Formula	Symmetry	System	Functional	Remark	Result
CoTe	P6₃/mmc	(0001) in-plane biaxial strain of +1.5%, no out-of-plane cell relaxation	DFT-PBE	-	DOS at E_F 0.904 states/eV per atom; strain energy E_s 6.562 meV per atom; avg. in-plane stress (+ = tension) 3.760 GPa
Ta₂MoHg	Fm-3m	-	DFT-PBEsol	doubtful	DOS at E_F 0.251 states/eV per atom; mean Fermi velocity ⟨v_F⟩ 2.391 10⁵ m/s
CuCoPtNi	Pmmm	-	DFT (LDA)	-	DOS at E_F 1.410 states/eV per atom; mean Fermi velocity ⟨v_F⟩ 2.531 10⁵ m/s; DOS spin polarization near E_F -61.01 %; largest local magnetic moment (spin contribution) 1.627 μ_B
Bi2MnAlO6	P4/mmm	-	DFT (LDA)	doubtful	DOS at E_F 0.345 states/eV per atom; largest local magnetic moment (spin contribution) 2.457 μ_B
MoP	P6₃/mmc	-	DFT-r2SCAN	-	DOS at E_F 0.428 states/eV per atom; mean Fermi velocity ⟨v_F⟩ 6.047 10⁵ m/s
Ti₂CN	P4/mmm	under uniaxial strain of +1% in the [100] direction	DFT-PBEsol	-	DOS at E_F 0.311 states/eV per atom; mean Fermi velocity ⟨v_F⟩ 6.080 10⁵ m/s; strain energy E_s 1.420 meV per atom; axial stress under uniaxial loading (tensile positive) 4.838 GPa
Si₄Ge₃C	P-43m	(001) biaxial strain, ε = +3%	DFT-PBE	-	DOS at E_F 0.058 states/eV per atom
Ge₂Ga₂Te₅	P-3m1	at p = 1 GPa	DFT (LDA)	-	DOS at E_F 0.400 states/eV per atom
Ge3Sn3Si2	Cm	at 1.5 GPa	DFT-PBE	-	DOS at E_F 0.038 states/eV per atom
Zr₂SiGe	Pmmm	-	DFT-r2SCAN	-	DOS at E_F 0.357 states/eV per atom
VWSb₂	P-3m1	-	RPBE	-	DOS at E_F 0.793 states/eV per atom; DOS spin polarization near E_F -29.45 %; largest local magnetic moment (spin contribution) 1.622 μ_B
BaSrTa₂O₆	P4/mmm	-	DFT-PBEsol	doubtful: the k-mesh, or the interpolation on it, may be too coarse	DOS at E_F 0.237 states/eV per atom
Li2PdGa	F-43m	-	vdW-DF2	-	DOS at E_F 0.396 states/eV per atom; mean Fermi velocity ⟨v_F⟩ 7.914 10⁵ m/s
FeCo₂Ni₃	C2/m	-	DFT-PBEsol	-	DOS at E_F 1.051 states/eV per atom; DOS spin polarization near E_F -72.32 %; largest local magnetic moment (spin contribution) 2.642 μ_B
NbZrCN	P4/mmm	at p = 4 GPa	DFT (LDA)	-	DOS at E_F 0.348 states/eV per atom; mean Fermi velocity ⟨v_F⟩ 7.942 10⁵ m/s
PtSTe	P-6m2	-	PBE+rVV10L	-	DOS at E_F 0.584 states/eV per atom